Crystal, Symmetry, Case, Theory, Remark, Result
BaAuSF, Cmme, "O replacing F, optimal growth conditions for forming the defect", r2SCAN with HSE06 band edges, -, "formation energy (charge 0, Fermi level at VBM) 1.54 eV; formation energy (charge -1, Fermi level at VBM) 1.59 eV"
zinc-blende GeSi, F-43m, "Mn interstitial, optimal growth conditions for forming the defect", r2SCAN with HSE06 band edges, -, "formation energy (charge +2, Fermi level at VBM) 1.76 eV; formation energy (charge +1, Fermi level at VBM) 1.95 eV; formation energy (charge 0, Fermi level at VBM) 2.65 eV; formation energy (charge -1, Fermi level at VBM) 3.81 eV"
monoclinic barium bismuthate, C2/m, "Bi vacancy, Wyck. 2a, frac. coords. 0 0 0, most defect-favoring growth limit", r2SCAN with HSE06 band edges, further charges may be stable, "formation energy (charge -1, Fermi level at VBM) 2.01 eV"
Mg2TeSe, Cm, "Mg vacancy, Wyck. 2a, frac. coords. 0.23 0 0.74, most defect-favoring growth limit", r2SCAN+rVV10 with HSE06 band edges, -, "formation energy (charge +2, Fermi level at VBM) 1.58 eV; formation energy (charge -1, Fermi level at VBM) 3.16 eV; formation energy (charge -2, Fermi level at VBM) 4.92 eV"